First-principles data

DD-RSH-CAM predicts that Ba on Y's site in BaY2Te4 in Pnma (site 4c at 0.06 0.25 0.39) has a transition level above valence band (0/-1) of 0.03 eV and a transition level below conduction band (0/-1) of 1.56 eV. hybrid DFT (HSE06) predicts that pyrite-type GeN2(100) in Pa-3 (N-terminated, with Ge beneath, from the bulk band edges) has an ionization potential of 6.1 eV. r²SCAN+rVV10 with HSE06 band edges gives a H interstitial in LaSe2 in P21/c a transition level above valence band (+1/-1) of 0.55 eV and a transition level below conduction band (+1/-1) of 0.13 eV. r²SCAN with HSE06 band edges gives Bi on the Ti site in Bi4Ti3O12 in Pc (lattice site 2a (0.83 0.25 0.49), growth environment most favourable for its incorporation) a formation energy with Fermi level in mid gap of 1.20 eV. r²SCAN with HSE06 band edges predicts that S on O's site in TeSeO4 in Cc (site 4a at 0.5 0.25 0.82) (remark: further charges may be stable) has a transition level above valence band (+4/+2) of 0.86 eV, a transition level below conduction band (+4/+2) of 3.33 eV, a transition level above valence band (+2/0) of 1.16 eV, a transition level below conduction band (+2/0) of 3.03 eV, a transition level above valence band (0/-2) of 2.74 eV and a transition level below conduction band (0/-2) of 1.45 eV. DD-RSH-CAM gives a substitutional P impurity at the Si site in MgSiO3 in Pbca (8c lattice site at (0.05, 0.73, 0.66) in reduced coordinates) a transition level above valence band (+1/-1) of 7.34 eV and a transition level below conduction band (+1/-1) of 1.87 eV. DFT (r2SCAN) predicts that the (10-1) surface of CaLa2PtO6 in P21/c (ending in O over O, O and La) has an outer atoms move out from slab middle (O) of -0.30 Å. r²SCAN+rVV10 with HSE06 band edges gives Te on I's site in Rb2K2OI2 in I4/mmm (remark: further charges may be stable) a transition level above valence band (0/-1) of 0.96 eV and a transition level below conduction band (0/-1) of 1.48 eV.